With r²SCAN, we obtain for AlBiSr2S5 in Cmc21, #36 an E_form of -1.60 eV atom⁻¹.